Ti2AlSiGe (space group Imm2) / HSE06 / min. optical phonon freq. at Γ (imag. as negative): 109.7 cm⁻¹
GeHf2 (space group I4/mcm, #140), -1% biaxial strain in the (001) plane / HISS / min. optical phonon freq. at Γ (imag. as negative): 87.29 cm⁻¹
PtSiSn2Sr (space group I4mm, #107) / PET-OMat-S (machine-learned potential) / min. optical phonon freq. at Γ (imag. as negative): 74.54 cm⁻¹
In3Al2P3As2 (space group Imm2), +1% biaxial strain in the (001) plane / HSE06 / min. optical phonon freq. at Γ (imag. as negative): 51.12 cm⁻¹